Simulation summary

Q: What does PBEsol+DMFT give for FeRu2Co5Ni2 (Cm, monoclinic)?
A: The maximum dynamically screened moment of a d shell in the paramagnetic state is 1.053 μB, the largest unscreened (instantaneous) d-shell local moment is 2.090 μB and the mass enhancement factor is 1.896.

Task: estimate the PBEsol+DMFT result for TiAu2Ga (P4/mmm, tetragonal).
Answer: maximum dynamically screened moment of a d shell in the paramagnetic state 0.508 μB, largest unscreened (instantaneous) d-shell local moment 1.682 μB and mass enhancement factor 1.424